Computed values

Formula & Space group & Case & Functional & Remark & Result \\
\hline
hydroxylated (0001)-oriented wurtzite ZnO surface with 5.6 × 10¹⁴ bridging OH/cm² & - & band of the antisymmetric Si-C stretch of CH3 bonded to Si (mixed with the rock of CH3 bonded to Si; 2 modes per cell) at the reacting site after the step O-H* + SiMe3(NMe2) → O-SiMe3* + HNMe2, 1.1 nm² surface cell & DFT (PBEsol) & the slab has an unscreened polarization field; the product may have lower forms & mean length of the stretching bonds 1.884 Å \\
ordered Sc$_{0.125}$Al$_{0.875}$N & Cm, monoclinic & interstitial Ni, alloy with ordered site occupancies & HSE06 hybrid DFT & a lower state may be missing; less sure for a partly filled d or f shell; a charge may not be stable; the host's gap may be too narrow; this method missed its lab check & transition level below conduction band (-1/-2) 0.04 eV \\
the aqueous oxidation of the Si-H bond of SiH-H on an edge of a ten-atom cage cut from silicon and capped with H, as on a (100) face (a cluster model of silicon) by H2O2 with HF & - & 3 further explicit waters, etchant at 1 mol/L, its parts already together, one-step oxidation & r2SCAN-D4/SMD//B3LYP-D4 & this method missed its lab check & Gibbs energy of the reactant complex relative to the separated reactants (25 °C) 27.8 kJ/mol; Gibbs energy of the transition state relative to the separated reactants (Si-O forms, H-O forms, Si-H breaks, O-O breaks and 4 H transfers, 25 °C) 93.4 kJ/mol; Gibbs energy of the product complex relative to the separated reactants (25 °C) -393.3 kJ/mol \\
reaction Ru(EtCp)* + H* → Ru* + EtCpH* on Al/Ru-terminated RuAl(110) & - & EtCpH: 1-ethylcyclopentadiene & harmonic transition-state theory on RPBE//rev-vdW-DF2 & DFT didn't follow the whole path & log10 of the forward rate constant in s⁻¹ (200 °C, per site at unit coverages) -15.1; log10 of the forward rate constant in s⁻¹ (300 °C, per site at unit coverages) -10.4; log10 of the forward rate constant in s⁻¹ (400 °C, per site at unit coverages) -7.0; log10 of the backward rate constant in s⁻¹ (300 °C, per site at unit coverages) 6.2 \\
gaseous Ta(NH2) & - & name: amidotantalum & binary-encounter-Bethe (BEB) theory on G0W0 levels//ωB97X-D3(BJ) & not checked against measurements & electron-impact ionization rate coefficient (Maxwellian electrons, kT = 2 eV) 2.3e-15 m³/s; electron-impact ionization rate coefficient (Maxwellian electrons, kT = 3 eV) 9.8e-15 m³/s; electron-impact ionization rate coefficient (Maxwellian electrons, kT = 5 eV) 3.6e-14 m³/s; electron-impact ionization rate coefficient (Maxwellian electrons, kT = 10 eV) 1.2e-13 m³/s \\
tantalum & Im$\bar{3}$m, cubic & kink in a ledge lying along [1$\bar{1}$1] on the (110) surface plane, unreconstructed kinked (13 11 $\bar{4}$) surface with 9.6 Å terraces and a kink every 9.5 Å, mean over Ta sites with CN = 10 (r$_{cut}$ = 3.41 Å) & DFT (PBEsol) & - & outward displacement from the bulk site (normal to the vicinal surface) -0.09 Å; mean change in its bond lengths from the bulk -1.4 %; centre of its occupied d states (relative to the Fermi level) -1.57 eV \\
rock salt Zn0.67Mg0.33O with uncompensated vacancies on 4.17% of the O sites & - & stress-free, one quasi-random Zn32Mg16O46 cell & r2SCAN meta-GGA & the same calculation in r2SCAN+rVV10 missed its lab check & energy relative to the wurtzite phase 90.8 meV per formula unit \\
amorphous In-Ga oxide (In:Ga = 1:2) & - & Ga atom (bonded to 5 O; 3.07 Å from the defect) at interstitial H (charge +1; as a hydroxyl; nearest metals Ga at 2.4 Å, Ga at 2.4 Å, Ga at 3.0 Å, Ga at 3.1 Å and In at 3.4 Å) & LAK on r2SCAN geometries & such values missed their lab check; a learned potential made the glass & quadrupole coupling C_Q of ⁷¹Ga -24.8 MHz \\
glassy InGaZnO$_{4}$ & - & Zn atom (bonded to 4 O; to 5 O without the defect; 3.42 Å from the defect) at an O vacancy holding two H (charge 0; as one H on metal and a hydroxyl; the missing O was bonded to 3 In; nearest metals In at 2.0 Å, In at 2.2 Å, In at 2.3 Å, Zn at 3.0 Å and In at 3.2 Å) & LAK on r2SCAN geometries & such values missed their lab check; a learned potential made the glass; includes a lasting rearrangement of the glass & quadrupole coupling C_Q of ⁶⁷Zn -32.7 MHz \\
clean TiN(100) slab & - & N atom (in C6H14N; bonded to 2 C, and to Ti of the surface) of the adsorbed product of the step SiH3(NiPr2) → SiH3* + NiPr2*, adsorbed at a surface density of 0.86 × 10¹⁴ per cm² & r2SCAN ΔSCF on r2SCAN+rVV10 geometries & not checked against measurements; the product may have lower forms & core-level N 1s binding-energy shift (relative to N bonded to 2 C and Si in gaseous SiH3(NiPr2), after adding the adsorbate-free surface's work function) -3.28 eV; initial-state part of the N 1s shift (relative to N bonded to 2 C and Si in gaseous SiH3(NiPr2), after adding the adsorbate-free surface's work function) -0.66 eV; final-state (screening) part of the N 1s shift (relative to N bonded to 2 C and Si in gaseous SiH3(NiPr2), after adding the adsorbate-free surface's work function) -2.62 eV \\
hydroxylated monoclinic HfO2(-111), with 2.3 terminal OH and 2.3 bridging OH per nm² & - & C atom (bonded to 3 F and C; one of 2 alike) of intact adsorbed hexafluoroacetylacetone (enol), coverage 0.76 per nm² & r2SCAN ΔSCF on r2SCAN+rVV10 geometries & not checked against measurements; at best metastable, as a reacted form is lower; a bond of the surface opens & core-level C 1s binding-energy shift (relative to C bonded to 3 F and C in gaseous Hhfac, a mean over 2 such atoms) -1.42 eV; initial-state part of the C 1s shift (relative to C bonded to 3 F and C in gaseous Hhfac, a mean over 2 such atoms) -0.20 eV; final-state (screening) part of the C 1s shift (relative to C bonded to 3 F and C in gaseous Hhfac, a mean over 2 such atoms) -1.22 eV \\
fluorine-on-oxygen substitutional defect in amorphous indium-gallium-zinc oxide (In:Ga:Zn molar ratio of 10:1:1) & - & O site originally coordinated by Zn (2.03 Å) and three In (2.13, 2.16 and 2.37 Å) & HSE06 (relaxed in HSE06) & a learned potential made the glass; not checked against measurements; one site in one model; one of its charges may have a lower form; includes a lasting rearrangement of the glass & transition level below conduction band (+1/-1) -0.72 eV \\